First-principles data

We ran LDA on WMn₂Sn [Fm-3m, no. 225] and found that its density of states within about 0.4 eV of the Fermi level is 0.607 states/eV per atom.